{"formula": "[In(NH3)2(H2O)4]3+ cation in aqueous media", "case": "octahedral, singlet", "xc": "ωB97M-V/SMD//B3LYP-D4 with no outer waters", "intrinsic atomic orbital charge on In [e]": 1.71, "mean intrinsic atomic orbital charge per ammonia ligand [e]": 0.28, "mean intrinsic atomic orbital charge per water ligand [e]": 0.18, "intrinsic atomic orbital charge on the most positive H [e]": 0.444}
{"formula": "[InCl2(OH)(H2O)3] in water", "case": "octahedral, singlet", "xc": "ωB97M-V/SMD//B3LYP-D4 with no outer waters", "intrinsic atomic orbital charge on In [e]": 1.35, "mean intrinsic atomic orbital charge per Cl ligand [e]": -0.57, "intrinsic atomic orbital charge on the hydroxide ligand [e]": -0.64, "mean intrinsic atomic orbital charge per water ligand [e]": 0.14, "intrinsic atomic orbital charge on the most positive H [e]": 0.434}
{"formula": "[In(C6H4O2)(OH)(H2O)3] in water", "case": "octahedral, singlet, ligand bound by 2 phenolic O; ligand, in any protonation state: catecholate", "xc": "ωB97M-V/SMD//B3LYP-D4 with no outer waters", "intrinsic atomic orbital charge on In [e]": 1.58, "intrinsic atomic orbital charge on the catecholate ligand [e]": -1.39, "mean intrinsic atomic orbital charge per water ligand [e]": 0.15, "intrinsic atomic orbital charge on the hydroxide ligand [e]": -0.62, "intrinsic atomic orbital charge on the most positive H [e]": 0.435}
{"formula": "aqueous [In(C3H2O4)(OH)(H2O)3]", "case": "octahedral, singlet, ligand bound by 2 carboxyl O; ligand, in any protonation state: malonate", "xc": "ωB97M-V/SMD//B3LYP-D4 with no outer waters", "intrinsic atomic orbital charge on In [e]": 1.60, "intrinsic atomic orbital charge on the malonate ligand [e]": -1.46, "mean intrinsic atomic orbital charge per water ligand [e]": 0.16, "intrinsic atomic orbital charge on the hydroxide ligand [e]": -0.62, "intrinsic atomic orbital charge on the most positive H [e]": 0.438}
{"formula": "[In(C6H4O2)2(H2O)2]- (solvent: water)", "case": "octahedral, singlet, ligand bound by 4 phenolic O; ligand, in any protonation state: catecholate", "xc": "ωB97M-V/SMD//B3LYP-D4 with no outer waters", "intrinsic atomic orbital charge on In [e]": 1.53, "mean intrinsic atomic orbital charge per catecholate ligand [e]": -1.40, "mean intrinsic atomic orbital charge per water ligand [e]": 0.14, "intrinsic atomic orbital charge on the most positive H [e]": 0.430}
{"formula": "[In(SO4)2(H2O)4]- (solvent: water)", "case": "octahedral, singlet, ligand bound by 2 sulfuryl O; ligand, in any protonation state: sulfate", "xc": "ωB97M-V/SMD//B3LYP-D4 with no outer waters", "intrinsic atomic orbital charge on In [e]": 1.60, "mean intrinsic atomic orbital charge per SO4 ligand [e]": -1.51, "mean intrinsic atomic orbital charge per water ligand [e]": 0.11, "intrinsic atomic orbital charge on the most positive H [e]": 0.435}
{"formula": "[In(C2H3O3)(H2O)4]2+ in water", "case": "octahedral, singlet, ligand bound by 1 alcohol OH and 1 carboxyl O, protonated at coordinated alcohol O; ligand, in any protonation state: glycolate", "xc": "ωB97M-V/SMD//B3LYP-D4 with no outer waters", "intrinsic atomic orbital charge on In [e]": 1.72, "intrinsic atomic orbital charge on the glycolate ligand [e]": -0.51, "mean intrinsic atomic orbital charge per water ligand [e]": 0.20, "intrinsic atomic orbital charge on the most positive H [e]": 0.451}
{"formula": "aqueous [In(CH3S)(H2O)5]²⁺", "case": "distorted octahedral, singlet, ligand bound by 1 thiol S; ligand, in any protonation state: methanethiolate", "xc": "ωB97M-V/SMD//B3LYP-D4 with no outer waters", "intrinsic atomic orbital charge on In [e]": 1.46, "intrinsic atomic orbital charge on the methanethiolate ligand [e]": -0.33, "mean intrinsic atomic orbital charge per water ligand [e]": 0.17, "intrinsic atomic orbital charge on the most positive H [e]": 0.442}
{"formula": "aqueous [In(C2H3O2)2(H2O)4]⁺", "case": "octahedral, singlet, ligand bound by 2 carboxyl O; ligand, in any protonation state: acetate", "xc": "ωB97M-V/SMD//B3LYP-D4 with no outer waters", "intrinsic atomic orbital charge on In [e]": 1.64, "mean intrinsic atomic orbital charge per acetate ligand [e]": -0.58, "mean intrinsic atomic orbital charge per water ligand [e]": 0.13, "intrinsic atomic orbital charge on the most positive H [e]": 0.442}
{"formula": "aqueous [In(C7H5O3)(OH)(H2O)4]⁺", "case": "octahedral, singlet, ligand bound by 1 carboxyl O, protonated at phenolic O; ligand, in any protonation state: salicylate", "xc": "ωB97M-V/SMD//B3LYP-D4 with no outer waters", "intrinsic atomic orbital charge on In [e]": 1.64, "intrinsic atomic orbital charge on the salicylate ligand [e]": -0.62, "mean intrinsic atomic orbital charge per water ligand [e]": 0.15, "intrinsic atomic orbital charge on the hydroxide ligand [e]": -0.61, "intrinsic atomic orbital charge on the most positive H [e]": 0.439}
{"formula": "[In(C3H3O4)(H2O)5]2+ in water", "case": "octahedral, singlet, ligand bound by 1 carboxyl O, protonated at carboxyl O; ligand, in any protonation state: malonate", "xc": "ωB97M-V/SMD//B3LYP-D4 with no outer waters", "intrinsic atomic orbital charge on In [e]": 1.70, "intrinsic atomic orbital charge on the malonate ligand [e]": -0.54, "mean intrinsic atomic orbital charge per water ligand [e]": 0.17, "intrinsic atomic orbital charge on the most positive H [e]": 0.449}
{"formula": "[In(OH)4]- (solvent: water)", "case": "tetrahedral, singlet", "xc": "ωB97M-V/SMD//B3LYP-D4 with no outer waters", "intrinsic atomic orbital charge on In [e]": 1.60, "mean intrinsic atomic orbital charge per hydroxide ligand [e]": -0.65, "intrinsic atomic orbital charge on the most positive H [e]": 0.378}